Computed values

* ordered ZnS0.2Se0.6Te0.2 (Imm2), +1.6% biaxial strain in the (001) plane, other dimensions held: PBE lowest Γ-point phonon frequency excluding acoustic modes (imaginary reported as negative) 47.56 cm-1
* Cd2AsI (P3m1): PBE+D3(BJ) lowest Γ-point phonon frequency excluding acoustic modes (imaginary reported as negative) 27.92 cm-1
* cubic CaMoO3, on the lattice of SrMoO3: PET-OMat-S (machine-learned potential) lowest Γ-point phonon frequency excluding acoustic modes (imaginary reported as negative) -122.8 cm-1
* Mg2CdZnO4 (P3m1), +1.2% biaxial strain in the (11-20) plane: PBE lowest Γ-point phonon frequency excluding acoustic modes (imaginary reported as negative) 53.21 cm-1
* InBiPBr, two-dimensional structure, +2% biaxial strain in its plane: MS2 lowest Γ-point phonon frequency excluding acoustic modes (imaginary reported as negative) 58.75 cm-1
* K4CdP2 (R-3m): SevenNet-l3i5 (machine-learned potential) lowest Γ-point phonon frequency excluding acoustic modes (imaginary reported as negative) 55.44 cm-1
* In2Ga2S3Se (P3m1): PBE+D3(BJ) lowest Γ-point phonon frequency excluding acoustic modes (imaginary reported as negative) 17.37 cm-1
* AgCuIn4 (I422), +1% uniaxial strain along [001]: PET-MAD-S 1.6 (machine-learned potential) lowest Γ-point phonon frequency excluding acoustic modes (imaginary reported as negative) 49.14 cm-1
* 2H-WSe2, +3% uniaxial strain along [11-20], other dimensions held: PBE+D3(BJ) lowest Γ-point phonon frequency excluding acoustic modes (imaginary reported as negative) 23.42 cm-1
* La2CrNiO6 (Fm-3m): MACE-MPA-0 (machine-learned potential) lowest Γ-point phonon frequency excluding acoustic modes (imaginary reported as negative) -218.2 cm-1
* SnSi11 (Cm): MACE-MPA-0 (machine-learned potential) lowest Γ-point phonon frequency excluding acoustic modes (imaginary reported as negative) 47.84 cm-1
* NbPtS2Se2 (P2/m): PBE+D3(BJ) lowest Γ-point phonon frequency excluding acoustic modes (imaginary reported as negative) -142.7 cm-1
* ordered Sr0.5Ca0.5PbS3 (I-42m): MACE-MPA-0 (machine-learned potential) lowest Γ-point phonon frequency excluding acoustic modes (imaginary reported as negative) -136.3 cm-1
* WSiGe (P3212): MACE-MPA-0 (machine-learned potential) lowest Γ-point phonon frequency excluding acoustic modes (imaginary reported as negative) 104.6 cm-1
* ordered Cd0.25Zn0.75Se0.25Te0.75 (P3m1): r2SCAN lowest Γ-point phonon frequency excluding acoustic modes (imaginary reported as negative) 28.95 cm-1
* Cr2Tl (I4/mmm), +0.5% uniaxial strain along [001]: SevenNet-0 (machine-learned potential) lowest Γ-point phonon frequency excluding acoustic modes (imaginary reported as negative) 84.46 cm-1
* AlB3N4 (Imm2), at 3 GPa: PET-MAD-S 1.6+D3(BJ) (machine-learned potential) lowest Γ-point phonon frequency excluding acoustic modes (imaginary reported as negative) -228.8 cm-1
* Rb2ClBr (P4/mmm), -1.5% biaxial strain in the (001) plane: PBE lowest Γ-point phonon frequency excluding acoustic modes (imaginary reported as negative) 43.70 cm-1, orientationally averaged electronic relative permittivity ε_r,∞ 2.740, directionally averaged long-wavelength refractive index 1.655, signed birefringence (n_ε − n_ω) 0.000
* Ge7Si5 (Cm): Tersoff (force field) lowest Γ-point phonon frequency excluding acoustic modes (imaginary reported as negative) 104.4 cm-1
* ScBN2 (P3m1): MACE-MPA-0 (machine-learned potential) lowest Γ-point phonon frequency excluding acoustic modes (imaginary reported as negative) 209.8 cm-1
* ordered W0.5Mo0.5S2, two-dimensional structure: MACE-MPA-0+D3(BJ) (machine-learned potential) lowest Γ-point phonon frequency excluding acoustic modes (imaginary reported as negative) 131.3 cm-1
* hcp Zn (P63/mmc), +2.25% biaxial strain in the (11-20) plane, other dimensions held: vdW-DF lowest Γ-point phonon frequency excluding acoustic modes (imaginary reported as negative) -30.24 cm-1
* AgAlZr2O6 (P4/mmm): MACE-MPA-0 (machine-learned potential) lowest Γ-point phonon frequency excluding acoustic modes (imaginary reported as negative) -337.9 cm-1
* SnSi3C4 (P3m1), -3% biaxial strain in the (0001) plane: PBEsol lowest Γ-point phonon frequency excluding acoustic modes (imaginary reported as negative) 111.0 cm-1, orientationally averaged electronic relative permittivity ε_r,∞ 7.801
* ScIn3O6 (R3): LDA lowest Γ-point phonon frequency excluding acoustic modes (imaginary reported as negative) 137.1 cm-1
* Nb2WTiO8 (Pm): SevenNet-l3i5 (machine-learned potential) lowest Γ-point phonon frequency excluding acoustic modes (imaginary reported as negative) -42.89 cm-1
* GaN: Tersoff (force field) lowest Γ-point phonon frequency excluding acoustic modes (imaginary reported as negative) 153.7 cm-1
* SiS2 (P3121): PBEsol lowest Γ-point phonon frequency excluding acoustic modes (imaginary reported as negative) 58.30 cm-1
* BaFCl (F-43m): LDA lowest Γ-point phonon frequency excluding acoustic modes (imaginary reported as negative) 101.3 cm-1, orientationally averaged electronic relative permittivity ε_r,∞ 2.796, directionally averaged long-wavelength refractive index 1.672, signed birefringence (n_ε − n_ω) 0.000; vs experiment: BaFCl (tetragonal, P4/nmm): refractive index = 1.64 (at 589 nm)
* ordered Cd0.5Zn0.5S0.5Se0.5 (P3m1), -1.6% uniaxial strain along [0001]: r2SCAN lowest Γ-point phonon frequency excluding acoustic modes (imaginary reported as negative) 44.43 cm-1
* ordered Cd0.5Zn0.5O (P3m1), -0.75% biaxial strain in the (0001) plane: LDA lowest Γ-point phonon frequency excluding acoustic modes (imaginary reported as negative) 61.83 cm-1
* ordered Mg0.5Zn0.5O (R3m), +2.4% biaxial strain in the (0001) plane, other dimensions held: r2SCAN+D3(BJ)-ATM lowest Γ-point phonon frequency excluding acoustic modes (imaginary reported as negative) 128.0 cm-1, orientationally averaged electronic relative permittivity ε_r,∞ 3.529, directionally averaged long-wavelength refractive index 1.879, signed birefringence (n_ε − n_ω) -0.043